AlSiScON glass (14.3 at.% Al, 13.9 at.% Si, 11.5 at.% Sc, 47.6 at.% O and 12.7 at.% N)
functional: a learned potential
density: 3.057 g/cm³
number density: 82.41 atoms/nm³
mean coordination of the cations: 4.615

Te-Sn glass (15 at.% Sn, balance Te)
functional: r2SCAN+rVV10
remark: a learned potential made the glass
density: 5.958 g/cm³
Young's modulus: 22.0 GPa
mean coordination: 2.67
mean bond length: 2.931 Å
formation energy: 0.0302 eV/atom

silicon barium aluminum magnesium oxide glass (Si₀.₅₄Ba₀.₂₃Al₀.₁₂Mg₀.₁₁O₁.₆)
functional: r2SCAN+rVV10
remark: a learned potential made the glass
density: 3.323 g/cm³
Young's modulus: 60.5 GPa
mean coordination of the cations: 4.85
mean bond length: 2.101 Å
formation energy: -3.13 eV/atom

As-S-Sb-Ga glass (31 at.% S, 17 at.% Sb and 13 at.% Ga, balance As)
functional: r2SCAN+rVV10
remark: a learned potential made the glass
density: 4.470 g/cm³
Young's modulus: 31.8 GPa
mean coordination: 2.97
mean bond length: 2.468 Å
formation energy: -0.186 eV/atom

amorphous Ge5Te77Se18
functional: r2SCAN+rVV10
remark: a learned potential made the glass
density: 5.489 g/cm³
Young's modulus: 17.7 GPa
mean coordination: 2.25
mean bond length: 2.723 Å
formation energy: 0.0815 eV/atom

silicon barium oxide glass (Si₀.₈₈Ba₀.₁₂O₁.₈₈)
functional: r2SCAN+rVV10
remark: a learned potential made the glass
density: 2.678 g/cm³
Young's modulus: 55.8 GPa
mean coordination of the cations: 4.35
mean bond length: 1.858 Å
formation energy: -3.01 eV/atom

amorphous Si70Sr30 oxide
functional: a learned potential
density: 2.983 g/cm³
number density: 66.31 atoms/nm³
mean coordination of the cations: 4.81

magnesium hafnium aluminum oxide glass (Mg₀.₅Hf₀.₃₅Al₀.₁₅O₁.₄₂₅)
functional: r2SCAN+rVV10
remark: a learned potential made the glass
density: 5.949 g/cm³
Young's modulus: 137 GPa
mean coordination of the cations: 5.28
mean bond length: 2.031 Å
formation energy: -3.30 eV/atom

SiAlBON glass (17.6 at.% Si, 14.4 at.% Al, 7 at.% B, 48.2 at.% O and 12.8 at.% N)
functional: r2SCAN+rVV10
remark: a learned potential made the glass
density: 2.655 g/cm³
Young's modulus: 112 GPa
mean coordination of the cations: 3.96
mean bond length: 1.689 Å
formation energy: -2.51 eV/atom

SiZrON glass (34.2 at.% Si, 7 at.% Zr, 11.2 at.% O and 47.6 at.% N)
functional: r2SCAN+rVV10
remark: a learned potential made the glass
density: 3.444 g/cm³
Young's modulus: 202 GPa
mean coordination of the cations: 4.27
mean bond length: 1.821 Å
formation energy: -1.51 eV/atom

aluminum silicon yttrium lanthanum oxide glass (Al₀.₅₁Si₀.₂Y₀.₁₅La₀.₁₄O₁.₆)
functional: r2SCAN+rVV10
remark: a learned potential made the glass
density: 3.899 g/cm³
Young's modulus: 106 GPa
mean coordination of the cations: 5.01
mean bond length: 2.014 Å
formation energy: -3.37 eV/atom

amorphous La50Ta50 oxide
functional: r2SCAN+rVV10
remark: a learned potential made the glass
density: 7.261 g/cm³
Young's modulus: 88.1 GPa
mean coordination of the cations: 6.58
mean bond length: 2.272 Å
formation energy: -3.45 eV/atom

boron calcium oxide glass (B₀.₆₉Ca₀.₃₁O₁.₃₄₅)
functional: r2SCAN+rVV10
remark: a learned potential made the glass
density: 2.568 g/cm³
Young's modulus: 61.2 GPa
mean coordination of the cations: 4.31
mean bond length: 1.890 Å
formation energy: -2.84 eV/atom

AlSiHfON glass (28.7 at.% Al, 8.9 at.% Si, 2.8 at.% Hf, 45.9 at.% O and 13.7 at.% N)
functional: r2SCAN+rVV10
remark: a learned potential made the glass
density: 3.570 g/cm³
Young's modulus: 149 GPa
mean coordination of the cations: 4.42
mean bond length: 1.825 Å
formation energy: -2.70 eV/atom

amorphous In86Sn14 oxide
functional: r2SCAN+rVV10
remark: a learned potential made the glass
density: 6.897 g/cm³
Young's modulus: 112 GPa
mean coordination of the cations: 5.78
mean bond length: 2.156 Å
formation energy: -1.78 eV/atom

aluminum boron silicon oxide glass (Al₀.₃₉B₀.₃₆Si₀.₂₅O₁.₆₂₅)
functional: r2SCAN+rVV10
remark: a learned potential made the glass
density: 2.318 g/cm³
Young's modulus: 60.8 GPa
mean coordination of the cations: 3.74
mean bond length: 1.619 Å
formation energy: -2.85 eV/atom

W-N-Si glass (18 at.% N and 5 at.% Si, balance W)
functional: DFT-r2SCAN
remark: a learned potential made the glass
density: 16.63 g/cm³
formation energy: 0.184 eV/atom

amorphous Hf52La30Al18 oxynitride with 19% N
functional: r2SCAN+rVV10
remark: a learned potential made the glass
density: 7.562 g/cm³
Young's modulus: 123 GPa
mean coordination of the cations: 5.98
mean bond length: 2.219 Å
formation energy: -3.25 eV/atom

hafnium silicon magnesium oxide glass (Hf₀.₅₇Si₀.₃₅Mg₀.₀₈O₁.₉₂)
functional: r2SCAN+rVV10
remark: a learned potential made the glass
density: 6.378 g/cm³
Young's modulus: 110 GPa
mean coordination of the cations: 5.31
mean bond length: 1.970 Å
formation energy: -3.37 eV/atom

IGTO glass (In:Sn:Ga = 45:32:23)
functional: r2SCAN+rVV10
remark: a learned potential made the glass
density: 6.448 g/cm³
Young's modulus: 120 GPa
mean coordination of the cations: 5.55
mean bond length: 2.081 Å
formation energy: -1.82 eV/atom

amorphous Sn70Zr30 oxide
functional: r2SCAN+rVV10
remark: a learned potential made the glass
density: 6.179 g/cm³
Young's modulus: 131 GPa
mean coordination of the cations: 6.07
mean bond length: 2.096 Å
formation energy: -2.30 eV/atom

IGZO glass (In:Ga:Zn = 52:39:9)
functional: r2SCAN+rVV10
remark: a learned potential made the glass
density: 6.162 g/cm³
Young's modulus: 106 GPa
mean coordination of the cations: 5.04
mean bond length: 2.047 Å
formation energy: -1.85 eV/atom

hafnium strontium titanium oxide glass (Hf₀.₆Sr₀.₃₃Ti₀.₀₇O₁.₆₇)
functional: r2SCAN+rVV10
remark: a learned potential made the glass
density: 7.253 g/cm³
Young's modulus: 100 GPa
mean coordination of the cations: 6.29
mean bond length: 2.266 Å
formation energy: -3.60 eV/atom

amorphous La57Si33Al10 oxide
functional: r2SCAN+rVV10
remark: a learned potential made the glass
density: 4.992 g/cm³
Young's modulus: 83.4 GPa
mean coordination of the cations: 5.84
mean bond length: 2.260 Å
formation energy: -3.50 eV/atom